Computed values

1. tetragonal Mn2Ir2Co2GaSi (P-4m2), Cu incorporated on the Ga sublattice, substitution level 1/4: GGA-PBEsol substitution energy 1.2 eV
2. Mg9Si5 (P63/m), Ni substituting for Si (site 2 of 3), 1 in 10: r²SCAN substitution energy 0.8 eV
3. tetragonal AgHg2GaS4 (I-42m), Cu incorporated on the Ag sublattice, substitution level 1/4: PET-OMat-S (machine-learned potential) substitution energy 0.0 eV
4. orthorhombic Sr2ZnO3 (Immm), N incorporated on the O sublattice (next to 1 Zn), substitution level 1/15: r2SCAN+D4 substitution energy 5.0 eV
5. tetragonal BaMg2P2 (I4/mmm), Si incorporated on the P sublattice, substitution level 1/18: r²SCAN substitution energy 2.7 eV
6. orthorhombic Ca2MgZn4Al3 (C222), Ge incorporated on the Al sublattice (5-fold site), substitution level 1/9: LDA (remark: doubtful: it includes the strain energy of another functional's geometry) substitution energy -0.5 eV
7. Hf2Ta3Ge4 (P21/c), Zn substituting for Ge (next to 1 Ge, 4 Hf and 4 Ta), 1 in 16: PET-OMat-S (machine-learned potential) substitution energy 0.6 eV
8. monoclinic HfZrNb2S8 (C2/m), Br incorporated on the S sublattice (site 1 of 4), substitution level 1/16: rVV10 substitution energy -0.6 eV
9. Zr3SnN (Cmcm), Ti substituting for Sn, 1 in 6: r2SCAN+SOC (remark: doubtful: it includes the strain energy of another functional's geometry) substitution energy 1.6 eV
10. tetragonal Ti4Ag3 (I4/mmm), Hf incorporated on the Ti sublattice (site 1 of 2), substitution level 1/20: MS0 (remark: doubtful: it includes the strain energy of another functional's geometry) substitution energy 0.0 eV
11. trigonal Ca3Ni2Zn2Sb4 (P-3m1), Al incorporated on the Zn sublattice, substitution level 1/6: GGA-PBEsol substitution energy -0.2 eV
12. rhombohedral In4AlAs3Sb2 (R3m), Se incorporated on the Sb sublattice (next to 4 In), substitution level 1/8: r2SCAN+D3(BJ) substitution energy -0.5 eV
13. NiAg2Al5 (R3m), Au substituting for Ag (next to 6 Ag and 6 Al), 1 in 8: HSE06 substitution energy -0.5 eV
14. MgY2Sn9 (P4/mmm), Lu substituting for Y, 1 in 4: r²SCAN substitution energy 0.5 eV
15. monoclinic Sc5InN6 (P2/m), Mg incorporated on the Sc sublattice (site 3 of 3), substitution level 1/10: r²SCAN substitution energy 3.5 eV
16. orthorhombic CdHg3STe3 (Amm2), Sb incorporated on the S sublattice, substitution level 1/4: SOGGA11 substitution energy 1.4 eV
17. Mn5Si3-type Y5Si3, Sr incorporated on the Y sublattice (15-fold site), substitution level 1/20: r2SCAN+SOC (remark: doubtful: it includes the strain energy of another functional's geometry) substitution energy 1.1 eV
18. alpha-V2O5 (Pmmn), Mg substituting for V, 1 in 8: r²SCAN (remark: doubtful: the cell's symmetry or starting geometry may have kept it from a lower structure) substitution energy 6.3 eV
19. tetragonal Cu3AsSe4 (I-42m), Cl incorporated on the Se sublattice, substitution level 1/16: GGA-PBEsol substitution energy -0.6 eV
20. HfTaS3Se, Nb substituting for Ta in a sheet, 1 in 6: PET-OMat-S (machine-learned potential) substitution energy 0.0 eV
21. cubic TaCr2 (Fd-3m), Na incorporated on the Ta sublattice, substitution level 1/8: GGA-PBEsol substitution energy 4.1 eV
22. cubic PuPt5 (F-43m), Pd incorporated on the Pt sublattice (6-fold site), substitution level 1/20: MACE-MPA-0 (machine-learned potential) (remark: not the ground state) substitution energy 0.1 eV
23. rhombohedral Sr2PdZnAl6 (R-3), Pb incorporated on the Al sublattice, substitution level 1/24: AM05 (remark: doubtful: it includes the strain energy of another functional's geometry) substitution energy 0.8 eV
24. Cs2K2OsO4 (C2/m), Sb substituting for Os, 1 in 4: r²SCAN (remark: doubtful) substitution energy 0.9 eV
25. pyrite-type PbO2, Ir incorporated on the Pb sublattice, substitution level 1/8: GGA-PBEsol substitution energy 0.2 eV
26. Ti4C2GeSn (P-6m2), Mg substituting for Sn, 1 in 4: r2SCAN+SOC (remark: doubtful) substitution energy 0.3 eV
27. KSb2Se4 (P-1), Br substituting for Se (site 1 of 4), 1 in 16: HSE06 (remark: doubtful: it includes the strain energy of another functional's geometry) substitution energy 0.2 eV
28. tetragonal Sr2Au (I4/mcm), Zn incorporated on the Au sublattice, substitution level 1/8: PET-OMat-S (machine-learned potential) substitution energy 1.4 eV
29. HfZr2TiS8 (P1), Se substituting for S (site 8 of 8), 1 in 16: r2SCAN+rVV10 (remark: doubtful: it includes the strain energy of another functional's geometry) substitution energy 0.5 eV
30. rhombohedral Na2LaO6I (R-3), N incorporated on the O sublattice, substitution level 1/18: r2SCAN+D3(BJ)-ATM (remark: doubtful: it includes the strain energy of another functional's geometry) substitution energy 4.9 eV
31. Ti2TaNbC4 (P4mm), Sc substituting for Ti (site 1 of 2), 1 in 8: r2SCAN-L (remark: doubtful: it includes the strain energy of another functional's geometry) substitution energy 0.4 eV
32. Fe3Ge (Pm-3m), Si substituting for Fe, 1 in 24: rMS-RPBEl (remark: doubtful: it includes the strain energy of another functional's geometry) substitution energy 1.3 eV